Crystal & Symmetry & System & Theory & Remark & Result \\
\hline
BaPdZn2 & R3m & - & GGA-PBEsol & - & θ$_{D}$ from elastic constants 195.3 K \\
AlB3P4 & Cm & +1.6% biaxial strain in the (010) plane & AM05 & - & V/N 14 Å³/atom \\
rhombohedral Cd$_{4}$S$_{6}$SeZn$_{3}$ & R3m & - & GGA-PBEsol & - & V/N 23 Å³/atom \\
hexagonal Co$_{4}$FeMn & P6/mmm & ε_[0001] = +2.4%, uniaxial & MEAM (force field) & - & elastic strain energy 5.214 meV atom⁻¹; σ (uniaxial, tension positive) 5.956 GPa \\
ZnTe & P6422 & +1.5% uniaxial strain along [0001] & DFT-LDA & - & lowest optical-branch frequency at the BZ center (negative for an imaginary mode) 35.92 cm^-1 \\
rhombohedral vanadium hemicarbide & R$\bar{3}$m & - & GGA-PBEsol & doubtful: the cell is unstable against strain in DFT & elastic stiffness c11 362.4 GPa; elastic stiffness c12 114.0 GPa; elastic stiffness c13 156.0 GPa; elastic stiffness c33 337.7 GPa; elastic stiffness c44 -92.04 GPa \\
hexagonal FrLuSe$_{2}$ & P6$_{3}$/mmc & - & r²SCAN & - & V/N 32 Å³/atom \\
Ca3S2Te & P-3m1 & - & r²SCAN & - & effective mass of electrons 0.41 m₀ \\